Calculated properties

- LuV<sub>2</sub>Al<sub>20</sub> [Fd-3m]: r²SCAN unscreened Drude plasma energy 2.77 eV, lowest volume plasmon energy E<sub>p</sub> 16.48 eV, localised surface plasmon Q factor (−ε<sub>1</sub>/ε<sub>2</sub>) for 633 nm light 0.42, percentage of solar radiation absorbed by an opaque slab 28 %, light transmittance τ<sub>v</sub> of a 10 nm layer 13 %, average interband ε₂ between 800 and 2500 nm 92
- BaCuO2 [Cmcm]: r²SCAN second-order elastic constant C<sub>44</sub> 31.7 GPa, second-order elastic constant C<sub>55</sub> 13.6 GPa, second-order elastic constant C<sub>66</sub> 35.3 GPa
- LiSr<sub>2</sub>ReN<sub>4</sub> [P2<sub>1</sub>/m]: r²SCAN band-gap shift per unit pressure 1.5 meV/GPa, theoretical band gap volume deformation potential -0.12 eV, theoretical direct band gap deformation potential ∂E<sub>g</sub>,dir/∂ln V -0.44 eV, hydrostatic bulk modulus 81.8 GPa
- TaNbP<sub>2</sub> [Imm2]: r²SCAN σ<sub>abs</sub>/V for a small spherical nanoparticle in water at λ = 400–700 nm 10 μm²/μm³, σ<sub>abs</sub>/V for a small spherical nanoparticle in water at λ = 700–1350 nm 4.1 μm²/μm³
- MgZrN<sub>2</sub> [Pnma]: r²SCAN elastic shear modulus 75.3 GPa, elastic modulus (E) 195 GPa, Poisson ratio 0.30, calculated density 4.49 g/cm³, hydrostatic bulk modulus 159 GPa, A<sub>U</sub> 2.1
- Rb<sub>2</sub>PtHgH<sub>6</sub> [P-3m1]: r2SCAN+rVV10 CBM effective mass 0.73 m₀
- BaAu<sub>4</sub> [C2/m]: r²SCAN mean Bader charge on barium atoms 1.44 e, mean Bader charge on gold atoms -0.36 e
- Ag2PbGaF8 [P2/m]: r²SCAN electron DOS mass m<sub>de</sub> 17 m₀, 300 K effective density of conduction-band states N<sub>C</sub> 1.7e+21 per cm³, energy offset of the next same-spin conduction band 2.93 eV, hole eff. mass 18 m₀, density-of-states mass m<sub>d</sub>* for holes 13 m₀, effective DOS N<sub>v</sub> (T = 300 K) 1.2e+21 per cm³
- GaPOSe<sub>3</sub> [P1]: r²SCAN second-order elastic constant C<sub>44</sub> 26.3 GPa, second-order elastic constant C<sub>55</sub> 31.2 GPa, second-order elastic constant C<sub>66</sub> 14.2 GPa, second-order elastic constant C<sub>14</sub> -3.1 GPa, second-order elastic constant C<sub>15</sub> -11.5 GPa, second-order elastic constant C<sub>16</sub> 0.4 GPa
- silver metasilicate [P2<sub>1</sub>2<sub>1</sub>2<sub>1</sub>]: r²SCAN elastic shear modulus 19.4 GPa, elastic modulus (E) 54.6 GPa, Poisson ratio 0.41, calculated density 6.01 g/cm³, hydrostatic bulk modulus 97.1 GPa, A<sub>U</sub> 0.65 [measured: density = 6070 kg/m³ (orthorhombic)]
- La2SiCl2 [P-3m1]: r2SCAN+rVV10 shifted to the HSE06 gap theoretical absorption threshold measured from the band-gap energy 0.21 eV, lowest photon energy with direct absorption coefficient α<sub>dir</sub> ≥ 10 μm⁻¹ 1.10 eV, direct absorption coefficient at 589 nm 36 per μm, ideal solar cell efficiency for a 0.5 μm thick absorber with direct absorption only 19.8 %
- Cr<sub>2</sub>SnV<sub>3</sub>(PO<sub>4</sub>)<sub>6</sub> [P1]: r2SCAN+U 3d-projected local density of states at the Fermi level per eV per chromium atom 3.21, 5s-projected local density of states at the Fermi level per eV per tin atom 0.005, 5p-projected local density of states at the Fermi level per eV per tin atom 0.003, 3d-projected local density of states at the Fermi level per eV per vanadium atom 0.15, 3p-projected local density of states at the Fermi level per eV per phosphorus atom 0.015, 2p-projected local density of states at the Fermi level per eV per oxygen atom 0.077